{"formula": "Co1 N2 Ti4(130) surface", "sg": "Cmcm, orthorhombic", "xc": "r²SCAN", "remark": "on (130), with the saddle 0.35 eV below the gas", "r²SCAN barrier height E_b for dissociative chemisorption of gaseous H₂ [eV]": 0}
{"formula": "N4 Sr4 Zr1", "sg": "P1̄, triclinic", "xc": "r²SCAN", "G [GPa]": 30, "Young's modulus of elasticity [GPa]": 80}
{"formula": "N1 O1 Ti3", "sg": "R3c, rhombohedral", "xc": "LDA", "compression modulus [GPa]": 249}
{"formula": "As1 In1 Te3", "sg": "R3m, rhombohedral", "xc": "r²SCAN", "total magnetic moment per atom [μB/atom]": 0.00}
{"formula": "C4 O3 Ti8", "sg": "C2/m, monoclinic", "xc": "r²SCAN", "G [GPa]": 144, "Young's modulus of elasticity [GPa]": 355}
{"formula": "La1 Pd2 Si2", "sg": "I4/mmm, tetragonal", "xc": "r²SCAN", "average vacancy-set energy [eV]": 1.68}
{"formula": "B2 ScRu", "sg": "Pm-3m", "case": "(110) surface", "xc": "r²SCAN", "electron work function [eV]": 4.14}
{"formula": "Y2Ag5", "sg": "Ibam", "xc": "r²SCAN", "G [GPa]": 21, "Young's modulus of elasticity [GPa]": 57}